Computed values

Formula & Space group & System & Method & Remark & Energy relative to the P1 ordering with 50% unlike pairs [meV per atom] \\
\hline
InGa3Al2P2As4 & P1 & P1 order with 43% unlike pairs & DFT (PBE) & doubtful: it includes the strain energy of another functional's geometry & 4.257 \\
ordered Hf0.75Zr0.25O2 & P1, no. 1 & P1 atomic arrangement with 41% mixed pairs & DFT (r2SCAN) & doubtful: it includes the strain energy of another functional's geometry & 0.271 \\